First-principles data

[RPBE//r2SCAN+rVV10] α-cristobalite SiO2(101) with 4.9 F per nm², etch step (*O)3SiF + CF3(g) → (*O)2SiF(CF3) + *O• (CF3• breaking the Si-O back bond, from the Si side), 1.63 nm² cell (remark: r2SCAN+rVV10 missed its lab check on barriers; a lower path may exist; semilocal DFT tends to lower or remove radicals' barriers): activation barrier (from the adsorbed state) = 2.44 eV, transition-state energy (relative to the separated reactants) = 2.62 eV, reverse barrier = 0.15 eV, overall barrier (largest rise from any state to a later one) = 2.62 eV
[transition-state theory on RPBE//r2SCAN+rVV10] α-AlF3(01-12) with one extra AlF3 formula unit, ligand transfer F* + B(CH3)3 → CH3* + BF(CH3)2, which hands CH3 to the added Al atom (originally bonded to 5 F), 1.92 nm² supercell (remark: r2SCAN+rVV10 missed its lab check on barriers; a higher saddle may lie on the way; the saddle covers only a later part of the step): log10 of the rate of crossing the barrier in s⁻¹ (from the gas at 1 Torr, per free site, 150 °C) = -11.2, log10 of the rate of crossing the barrier in s⁻¹ (from the gas at 1 Torr, per free site, 250 °C) = -8.8, log10 of the rate of crossing the barrier in s⁻¹ (from the gas at 1 Torr, per free site, 350 °C) = -7.2
[r2SCAN meta-GGA] Ga-Zn-O in the amorphous phase (Ga:Zn at. ratio 5:1), O atom (bonded to 3 Ga and 1 Zn; 3.54 Å from the defect) at interstitial H (charge -1; as a hydroxyl; nearest metals Ga at 2.4 Å, Ga at 2.5 Å, Ga at 2.6 Å, Ga at 2.6 Å and Ga at 2.9 Å) (remark: such values missed their lab check; a learned potential made the glass; metals trap two of the electrons; includes a lasting rearrangement of the glass; the sign means little, as η is near 1): quadrupole coupling C_Q of ¹⁷O = 2.57 MHz, field-gradient asymmetry η = 0.96
[RPBE//rev-vdW-DF2] reaction AlH2(acac)* → AlH(acac)* + H* on Al/Cu-terminated θ-CuAl2(101), acac: acetylacetonate (remark: this method puts whole depositions too far uphill): reaction energy (each species adsorbed separately) = -0.35 eV
[rev-vdW-DF2] reaction Co(tmeda)Cl2* → Co(CH3N(CH2)CH2CH2N(CH3)CH3)Cl2* + H* on Si-terminated CoSi2(111) precovered with 6.1 Co per nm², 1.49 nm² cell, tmeda: tetramethylethylenediamine (remark: this method missed its lab check on clean surfaces' barriers; the barrier may be too high, as the path starts above the reactants' lowest state): energy of the transition state relative to the gas-phase reactant = -1.73 eV
[r2SCAN meta-GGA] monoclinic HfO2, As_{Hf} defect, charge state +1: distance from As to O (the 4th nearest O) = 1.89 Å, stretching force constant between As and O (the 4th nearest O) = 3.6 eV/Å², distance from As to O (the 5th nearest O) = 1.92 Å, stretching force constant between As and O (the 5th nearest O) = 2.5 eV/Å², distance from As to O (the 6th nearest O) = 2.02 Å, stretching force constant between As and O (the 6th nearest O) = -2.5 eV/Å²
[LAK on r2SCAN geometries] SiGe (F-43m) with Zn on 1.56% of the Ge sites (3.7×10²⁰ cm⁻³), ordered alloy, periodic array of neutral dopants, at the undoped r2SCAN lattice, no spin-orbit coupling (remark: not checked against measurements): Fermi level below the valence band edge (undoped host with as many holes in jellium) = 0.289 eV
[LDA on r2SCAN+rVV10 geometries] m-ZrO2 (-111) slab in vacuum (P21/c, 6 cation layers), with 2 H2O taken up on each face, doped with 1 Al for Zr and 1 interstitial H per 44 Å² cell, dopants in the second cation layer (remark: the same calculation in r2SCAN+rVV10 missed its lab check): segregation energy from the film's middle (negative if favorable) = -0.163 eV per Al
[HSE06-D3(BJ)//r2SCAN+rVV10] 5-coordinated surface site of ScF3 (100), ligand transfer F* + SiCl3(CH3) → Cl* + SiFCl2(CH3), which hands Cl to a top Sc atom (originally bonded to 5 F), 1.62 nm² supercell (remark: not checked against measurements): energy of the most strongly bound state found (relative to the separated reactants) = -1.35 eV, reaction energy (from the most strongly bound state found to the separated products) = 0.97 eV
[PBEsol on r2SCAN geometries] additional niobium atom in the amorphous Ti35Al15N50 matrix, largest-void insertion with ionic relaxation, mean of the per-site values (remark: not checked against measurements; a learned potential made the glass; an estimate, as the glass settled further at some sites): solution energy (against bulk Nb) = -0.19 eV
[r2SCAN + defect scattering theory] cubic AlNi [#221], N at a vacancy of Ni near Ni on Al's site (remark: not checked against measurements): residual resistivity in the dilute limit = 17.5 μΩ cm per at.%
[binary-encounter-Bethe (BEB) theory on G0W0 levels//ωB97X-D3(BJ)] gaseous Ru(NMe2)3, name: tris(dimethylamido)ruthenium (remark: not checked against measurements): electron-impact ionization rate coefficient (Maxwellian electrons, kT = 2 eV) = 2.3e-15 m³/s, electron-impact ionization rate coefficient (Maxwellian electrons, kT = 3 eV) = 1.3e-14 m³/s, electron-impact ionization rate coefficient (Maxwellian electrons, kT = 5 eV) = 6.2e-14 m³/s, electron-impact ionization rate coefficient (Maxwellian electrons, kT = 10 eV) = 2.7e-13 m³/s
[optB88-vdW//rev-vdW-DF2] decomposition of SiHCl3* to SiHCl2* + Cl* over silicon-terminated TaSi2(10-12) with preadsorbed iodine (6.5 atoms/nm²), supercell area of 1.53 nm² (remark: the same calculation in rev-vdW-DF2 missed its lab check on clean surfaces' barriers; the surface itself rearranges; the layer rearranges into a higher form than its reference, and a lower one may exist; the search may have missed a lower arrangement of the layer; it binds differently on the clean surface): energy of the transition state less that on the clean surface, both relative to the gas = 2.46 eV
[RPBE] diffusion of the pair of substitutional S and a vacancy on Al sites along the coincidence interface of Al3Sc(111) with Ti(0001), matched at 1:4 surface cells, rotated by 0°, Ti strained by -1.6% and -1.6% (remark: the same calculation in r2SCAN missed its lab check; an idealized interface): migration barrier (along [10-1]) = 1.27 eV, migration barrier (along [-12-1]) = 1.27 eV, migration barrier in the easiest direction minus the bulk's = 0.04 eV, migration barrier in the easiest direction minus the bulk's, plus the segregation energy = -0.71 eV
[PBE0-D3(BJ)/SMD//B3LYP-D4] the aqueous cleavage of the Si-O bond of Si(CH3)3-OH (a cluster model of a low-k organosilicate) by water (helped by H3PO4), 3 further explicit waters, etchant at 1 mol/L, associative path (remark: this method missed its lab check): Gibbs energy barrier at 25 °C (largest rise from the reactants or any minimum reached first) = 79.6 kJ/mol, log10 of the Eyring rate per bond in s⁻¹ (25 °C, 1 mol/L of etchant) = -1.2
[PBE0-D3(BJ)//ωB97X-D3(BJ)] the gas-phase protolysis BCl(OH)2 + H2O → B(OH)3 + HCl: reaction enthalpy at 298 K = -39.0 kJ/mol
[r2SCAN meta-GGA] In-Ga-O in the amorphous phase (In:Ga at. ratio 1:5), O atom (bonded to 4 Ga; 2.67 Å from the defect) at interstitial H (charge +1; as a hydroxyl; nearest metals Ga at 2.3 Å, Ga at 2.6 Å, Ga at 2.8 Å, Ga at 2.8 Å and Ga at 2.8 Å) (remark: such values missed their lab check; a learned potential made the glass): quadrupole coupling C_Q of ¹⁷O = 2.23 MHz, field-gradient asymmetry η = 0.73
[r2SCAN+rVV10] (001) face of silicon (2×1 structure, rest of the surface covered with H), band of the symmetric Ge-H stretch of GeH2 bonded to two Ge (one mode per cell) at the reacting site after the step Ge2H6(g) → Ge2H5* + H* (at the two atoms of one dimer (bare Ge and bare Ge)), 2.4 nm² surface cell (remark: the product may have lower forms): mean length of the stretching bonds = 1.533 Å, Cartesian force constant between the bond's two atoms (along the bond) = 15.6 eV/Å²
[ωB97M-V/C-PCM//B3LYP-D4] cleavage of the Zr–O bond by H3PO4 in water for the Zr(OH)F2-OZr(OH)3 cluster model of ZrO2, 3 additional explicit waters, etchant concentration 1 mol/L, via initial coordination of the entering group to the metal (remark: this method missed its lab check; includes the metal's uptake of water; the metal may hold too few waters; forms with a further bridge, which can be much lower, were left out): Gibbs energy of the third intermediate relative to the separated reactants (with the bond whole and a new group other than water on the metal, 25 °C) = -185.9 kJ/mol, Gibbs energy of the fourth transition state relative to the separated reactants (Zr-O breaks, 25 °C) = -142.9 kJ/mol, Gibbs energy of the product complex relative to the separated reactants (25 °C) = -149.5 kJ/mol
[HSE06 hybrid DFT] zincite (OZn), Ru_{Zn} defect, charge 0, spin 2, about Cs symmetry, nucleus: Zn with 4 O at 1.96 to 1.98 Å, 3.13 Å from the atom with the most spin, mean of 2 alike (remark: the isotropic part lacks core polarization): principal ⁶⁷Zn hyperfine value (smallest in size) = -0.61 MHz, principal ⁶⁷Zn hyperfine value (middle in size) = -0.79 MHz, principal ⁶⁷Zn hyperfine value (largest in size) = -1.18 MHz
[HSE06 ΔSCF on r2SCAN geometries] amorphous Ga-Zn oxide (Ga:Zn = 1:1), Zn atom (neighbours O at 1.91, 2.01 and 2.06 Å; H at 1.64 Å; nearest metal Zn at 2.87 Å; 1.64 Å from the defect) at an O vacancy holding one H (charge -1; as H on metal; the missing O was bonded to 2 Ga and 1 Zn; nearest metals Ga at 1.4 Å, Ga at 2.0 Å, Zn at 2.0 Å, Ga at 3.3 Å and Ga at 3.5 Å) (remark: not checked against measurements; a learned potential made the glass; metals trap two of the electrons; includes a lasting rearrangement of the glass; without the cell's charged background, about 0.2 eV higher per unit of positive charge): core-level Zn 2p binding-energy shift (relative to its element's mean in the defect-free film) = 0.14 eV
[PBEsol on r2SCAN geometries] a-Al2O3 between two TaN(001) contacts (4.8 extra O/nm²), Si on Al's site (2.9 Å into the amorphous Al2O3 from the electrode's outer plane; nearest its centre are Si at 0.0 Å, O at 1.6 Å and O at 1.6 Å) in a stack (remark: atoms' shifts narrowly missed their lab check; one small model of the interface; the stack has a lower, rebuilt form): initial-state Ta 4f binding-energy shift caused by the defect (one atom 3.4 Å from the defect's centre, the lower in value of 2 sorts there) = -0.18 eV, initial-state Ta 4f binding-energy shift caused by the defect (one atom 3.4 Å from the defect's centre, the higher in value of 2 sorts there) = -0.06 eV, initial-state O 1s binding-energy shift caused by the defect (one atom 3.5 Å from the defect's centre) = 0.28 eV
[RPBE//rev-vdW-DF2] dissociation of adsorbed SiH2I2 into adsorbed SiHI2 and adsorbed H on the Si-terminated (011) surface of IrSi (b < a < c setting) precovered with 5.1 F per nm², supercell area of 1.57 nm² (remark: the saddle is mainly another motion than the bond's breaking): reverse activation barrier from the separately adsorbed products = 1.42 eV
[DD-PBE0] chlorine substituting for oxygen in amorphous gallium zinc oxide with Ga:Zn = 1:2, O site, first coordination shell in the undefected structure: 2 Ga (1.86, 1.88 Å) + 1 Zn (1.96 Å) (remark: a learned potential made the glass; not checked against measurements; one site in one model; includes a lasting rearrangement of the glass): transition level below conduction band (+1/-1) = 0.11 eV
[rev-vdW-DF2] CH2C(O)CHC(O)O adsorbed on the Pt(111) surface: shortest bond from adsorbate C to surface Pt = 2.11 Å, shortest bond from adsorbate O to surface Pt = 2.04 Å, longest C-C bond length within the adsorbate = 1.52 Å, longest C-O bond length within the adsorbate = 1.32 Å
[rev-vdW-DF2] Hf_Sc in ScSi(010) (Sc termination, depth 2.6 Å), b > a > c (remark: this method missed its lab check on pure metals; reference state: run without spin, though it may be magnetic): segregation energy (from the like site 4.8 Å deep, negative if this site is favored) = 0.02 eV
[rev-vdW-DF2] pristine (111) facet of Au, ordered monolayer of the phosphonic acid C10H6F17O3P (R-PO(OH)2 → RPO3* + H2, R = 1H,1H,2H,2H-perfluorodecyl), 3.43 molecules/nm², 1 per cell (remark: not checked against measurements; without the herringbone reconstruction): reaction energy per molecule (from the uncoated surface and the gas, negative if favourable) = 0.52 eV, reaction energy per area (from the uncoated surface and the gas, negative if favourable) = 1.8 eV/nm², work function of the uncoated surface = 5.47 eV
[RPBE//rev-vdW-DF2] reaction MoH2Cp2* + O* → MoH2(cyclo[CCHCHCHCH])(Cp)* + OH* on Mo(110) precovered with 6.8 O per nm², supercell area of 1.75 nm² (remark: an adsorbate's ring lies on the surface, and has nearly left its metal): activation barrier from the separately adsorbed reactants = 1.60 eV
[ωB97X-D3(BJ)] gas-phase protolysis Ru(EtCp)(dmpd) + HCOOH → Ru(HCOO)(dmpd) + EtCpH, EtCpH: 1-ethylcyclopentadiene, dmpd: 2,4-dimethylpentadienyl: Ru-O distance (new bond in the first product) = 2.13 Å, Ru-O Mayer bond order (new bond in the first product) = 0.79, Hirshfeld charge on the Ru in the first product = 0.43 e, H-C distance (new bond in the second product) = 1.11 Å, H-C Mayer bond order (new bond in the second product) = 0.92
[r2SCAN on r2SCAN+rVV10 geometries] Sb-doped 2H-WS2 (P63/mmc) with 1% of S sites substituted (3.7×10²⁰ cm⁻³), bulk layered material, ordered neutral dopants, lattice constants fixed at pristine r2SCAN+rVV10 values, SOC neglected (remark: the same calculation in HSE06 missed its lab check): optical effective mass of the holes = 0.767 m_e, unscreened plasma energy = 0.813 eV
[detailed balance with unit sticking on RPBE//rev-vdW-DF2] Al(CH2CHCH2)(N(CH3)2)2 on the Al-terminated Ni2Al3(10-11) surface (remark: the same calculation in rev-vdW-DF2 missed its lab check on binding energies): log10 of the desorption rate constant in s⁻¹ (200 °C) = 7.0, log10 of the desorption rate constant in s⁻¹ (300 °C) = 9.6, log10 of the desorption rate constant in s⁻¹ (400 °C) = 11.4
[HSE06 hybrid DFT] monoclinic O2Zr [#14], O_{i}-Nb_{Zr} complex, charge -2, spin 1/2, about C1 symmetry, nucleus: O with 2 Zr at 2.05 to 2.08 Å and 1 Nb at 2.14 Å, 2.14 Å from the atom with the most spin: principal ¹⁷O hyperfine value (smallest in size) = 1.91 MHz, principal ¹⁷O hyperfine value (middle in size) = 4.39 MHz, principal ¹⁷O hyperfine value (largest in size) = -4.41 MHz, core-polarization part of the isotropic ¹⁷O hyperfine coupling = -0.03 MHz